Computed values

interstitial H in amorphous In-Sn-O with an In/Sn atomic ratio of 5/1, sample-averaged value / HISS (remark: a learned potential made the glass; not checked against measurements) / conduction band minimum minus the (+1/-1) transition level from the lowest formation energy over sites in each charge state (only the hydride included for -1) -1.08 eV
H-terminated Ge(100)-(2×1) (one H per dimer atom), etch step (*Ge)2Ge(OH)2 + H2O(g) + NH3(g) → (*Ge)Ge(OH)3 + *GeH + NH3(g) (H2O breaking the Ge-Ge back bond, with NH3 as the proton's relay; once the site has reacted with 1 H2O), computational cell spanning 1.28 nm² in the surface plane / HSE06-D3(BJ)//r2SCAN+rVV10 (remark: r2SCAN+rVV10 missed its lab check on barriers; a barrierless path may exist; a higher saddle may lie on the way; the saddle covers only a later part of the step) / intrinsic activation barrier (referenced to the adsorbed reactants) 1.80 eV / transition-state energy relative to the separated reactants 0.79 eV
amorphous gallium-zinc oxide (1:1 Ga:Zn), O atom (bonded to 2 Ga and 2 Zn; 3.59 Å from the defect) at an O vacancy holding one H (charge -1; as H on metal; the missing O was bonded to 2 Ga and 1 Zn; nearest metals Zn at 1.7 Å, Ga at 1.9 Å, Zn at 2.5 Å, Zn at 3.0 Å and Ga at 3.1 Å) / LAK on r2SCAN geometries (remark: such values missed their lab check; a learned potential made the glass; metals trap two of the electrons; includes a lasting rearrangement of the glass) / C_Q(¹⁷O) 2.42 MHz
transition state for the gas-phase ligand-exchange reaction HfF4 + SiCl4 → HfClF3 + SiCl3F, S = 0 pathway / ωB97X-D3(BJ) / bond-breaking Hf···F distance 2.23 angstrom / Hf-F Mayer bond order (breaking bond) 0.32 / bond-breaking Si···Cl distance 2.30 angstrom / Si-Cl Mayer bond order (breaking bond) 0.74 / d(Hf–Cl) of the forming bond 2.59 angstrom / Mayer bond order of the incipient Hf···Cl bond 0.50
ZrO2:(Ge,Ce) in the polar Pca2₁ phase, on 3.12% and 3.12% of cation sites respectively, fully relaxed at zero stress, one Zr30GeCeO64 special quasirandom structure, uniform switching path that exchanges the polar and spacer layers / r2SCAN+rVV10 / average anion displacement relative to the cations 0.519 angstrom / path-averaged effective charge of an anion -1.95 e
h-BN, Al dopant on a B site next to a Be dopant on a B site, at the measured lattice, charge +1, spin 1, about C1 symmetry, nucleus: N with 1 B at 1.42 Å, 1 Be at 1.58 Å and 1 Al at 1.79 Å, with the most spin / r2SCAN on HSE06 geometries (remark: in a test radical the isotropic part was over 25% off the all-electron value) / isotropic hyperfine parameter A_iso of ¹⁴N 19.3 MHz / axial part b of the ¹⁴N hyperfine interaction (A∥ = a_iso + 2b) 16.6 MHz
the gas-phase protolysis PtCl2(CO)2 + HBr → PtBrCl(CO)2 + HCl / PW6B95-D3(BJ)//ωB97X-D3(BJ) (remark: the same calculation in ωB97M-V missed its lab check on activation energies) / 298 K activation enthalpy for the singlet channel measured from the separated-reactant asymptote 55.7 kJ mol⁻¹
amorphous SiO2 surface with 4.1 OH groups per nm², band of the antisymmetric C-H stretch of CH2 bonded to C and N (the lower in wavenumber of 2 such; one mode per cell) at the reacting site before the step O-H* + (O)2Hf(NEtMe)2* → (O)3Hf(NEtMe)* + HNEtMe (earlier: Hf(NEtMe)4 binds at O-H and loses NEtMe as HNEtMe, then the grafted group loses NEtMe as HNEtMe to another O-H), cell covering 1.5 square nanometres / DFT-PBEsol (remark: not checked against measurements; one small patch, and a learned potential made the glass) / IR intensity per cell with the field normal to the surface 2.2 km/mol
the reaction SiH3N(CH3)2* → SiH2N(CH3)2* + H* on Si-terminated CoSi2(111) precovered with 2.7 Me-amd per nm², 1.49 nm² cell, Me-amd: N,N'-dimethylacetamidinate / RPBE//rev-vdW-DF2 (remark: the layer has a lower arrangement that the search missed; the clean surface was searched harder than the layer; it binds differently on the clean surface; the clean surface's cell may differ in width; the clean surface's value is doubtful) / TS energy shift, covered minus clean surface, gas-referenced 1.17 eV
uncovered (110) surface of GeO2 with the rutile structure, ordered monolayer of the carboxylic acid C13H26O2 (R-COOH → RCOO* + H*, R = dodecyl, H* on a surface anion) / BEEF-vdW on rev-vdW-DF2 geometries (remark: not checked against measurements; sensitive to the slab's thickness; a small difference, which magnifies errors) / reaction energy per additional molecule as coverage goes from 2.80 to 3.74 nm⁻² (negative if favourable) -2.3 eV
gas-phase reaction AlH2(Me-amd) → AlH + HMe-amd, HMe-amd: N,N'-dimethylacetamidine, Me-amd: N,N'-dimethylacetamidinate / PBE0-D3(BJ) (remark: the same calculation in ωB97M-V missed its lab check on main-group barriers; the saddle lies below the separated products; a bond opens before this saddle, over an unknown barrier) / ΔS‡ at 298 K and 1 bar for one step 1 J/(mol K)
clean monoclinic HfO2(-111) surface, Cl atom (bonded to 2 Hf of the surface) of reacted WCl6 (split into Cl5W (on Hf and O) and Cl (on Hf)), adsorption density 0.76 nm⁻² / PBEsol ΔSCF on r2SCAN+rVV10 geometries (remark: not checked against measurements; other products may be lower) / Cl 2p3/2 BE shift (reference: Cl attached to W in WCl6 vapor) -1.88 eV
outward diffusion of F at the Si/Ti-terminated Ti5Si3(0001) surface, 2.1 F atoms/nm², from its most stable site up to 2.15 Å deep to that on the surface / RPBE + harmonic transition-state theory on rescaled rev-vdW-DF2 geometries and vibrations (remark: not checked against measurements; not fully relaxed) / decadic logarithm of the 200 °C rate coefficient in s⁻¹ 8.7 / decadic logarithm of the 300 °C rate coefficient in s⁻¹ 9.3 / decadic logarithm of the 400 °C rate coefficient in s⁻¹ 9.8
amorphous Mo2C with one added Pd atom, atom relaxed after insertion at the largest voids, unweighted mean over sites / DFT-r2SCAN (remark: not checked against measurements; a learned potential made the glass) / solution energy relative to bulk Pd 1.45 eV
F-decorated O vacancy near the interface of amorphous HfO2 on amorphous Al2O3, z = 5.0 Å into amorphous Al2O3, with z = 0 at interface 1 / DFT-HSE06 (remark: one site in one model; includes a wider rearrangement of the stack; a lower state of another sort isn't counted; an unsure charge correction; a lower structure may be missing; not checked against measurements) / EB, positive when bound, relative to interstitial F 5.5 Å deep in amorphous Al2O3, EF = E_VBM of amorphous HfO2 2.38 eV / binding energy (positive if bound) relative to interstitial F 5.5 Å into the amorphous Al2O3, Fermi level at mid-gap of amorphous HfO2 2.38 eV
a 3-atom Zn cluster on Si(111), with one CH3 on each top Si atom, unreacted with the surface / DFT-PBEsol (remark: the same calculation in r2SCAN+rVV10 missed its lab check; may include a change of the surface itself) / total energy difference, heaped or upright configuration minus flat-lying configuration 0.08 eV
HfSiO4 (I41/amd), N on O's site next to Ti on Hf's site, charge +1, atom: O with 1 N at 1.51 Å, 1 Si at 1.73 Å and 1 Ti at 2.05 Å, 1.5 Å from the defect / r2SCAN ΔSCF (remark: such values missed their lab check) / O 1s binding energy shift with respect to the pristine bulk 2.54 eV / initial-state component of the oxygen 1s XPS chemical shift, referenced to the defect-free host 2.98 eV / final-state relaxation contribution to the O 1s BE shift from the perfect-lattice value -0.44 eV
As on Ga's site with added H near the interface of Al2O3 on As-terminated In0.5Ga0.5As(001), 2.3 Å inside the In0.5Ga0.5As from interface 1, where its top As-terminated (001) surface meets Al2O3 / DFT-r2SCAN (remark: one site in one model; shallow levels aren't counted) / stable charge state for EF from EV to EC in In0.5Ga0.5As 1 e
Si0.75Ge0.25 (001) 2x1, clean, fully strained to Si, in-plane strain −1.0%, reaction Se (adatom) + Si (top layer) → Se (top layer) + Si (adatom) (an adatom's exchange into the top layer), cell cross-section 2.36 nm² parallel to the surface / transition-state theory on RPBE//r2SCAN+rVV10 (remark: not checked against measurements; a bare dimer is flat rather than buckled in some state; one random arrangement of the alloy; this method's largest rise lies between other states) / log10[k(400 °C)/s⁻¹] 1.5 / log10[k(600 °C)/s⁻¹] 4.2 / log10[k(800 °C)/s⁻¹] 5.8 / log10[k(1000 °C)/s⁻¹] 7.0
gas-phase oxidative addition Ir(C2H4)Cp + N2H4 → Ir(C2H4)(NH2)2Cp / ωB97X-D3(BJ) / change in entropy from reactants to products at 298 K and 1 bar -177.9 J/(mol K) / ΣZPE(products) − ΣZPE(reactants) 6.5 kJ mol⁻¹
iridium silicide (IrSi) (Pnma), Ag dopant on a Si site / DFT-r2SCAN (remark: not checked against measurements) / Ag impurity formation energy, referenced to bulk Ag and bulk Si 3.61 eV
N on O's site in amorphous In-Ga oxide (In:Ga = 1:5) / HSE06 (relaxed in HSE06) (remark: a learned potential made the glass; not checked against measurements, and a related check on crystals missed) / site-to-site variation (standard deviation) of the +1/-1 defect level 0.34 eV / site-to-site variation (standard deviation) of the +1/0 defect level 0.43 eV / site-to-site variation (standard deviation) of the 0/-1 defect level 0.43 eV / site-to-site spread (1σ) in the (+1/-1) defect level position above Ev 0.31 eV / site-to-site spread (1σ) in the (+1/0) defect level position above Ev 0.40 eV / site-to-site spread (1σ) in the (0/-1) defect level position above Ev 0.42 eV
reaction HCOOH* → COOH* + H* on Ru(0001) precovered with 1.3 DMPD per nm², 1.59 nm² cell, dmpd: 2,4-dimethylpentadienyl / r2SCAN+rVV10//rev-vdW-DF2 (remark: the same calculation in rev-vdW-DF2 missed its lab check on clean surfaces' barriers; the saddle has no imaginary mode on a rigid slab; the clean surface's cell may differ in width) / TS energy shift, covered minus clean surface, gas-referenced 0.22 eV
the gas-phase dissociation SiCl3(NHtBu) → SiCl2(NHtBu) + Cl / CCSD(T)//ωB97X-D3(BJ) (remark: not checked against measurements) / 0 K bond dissociation energy 4.77 eV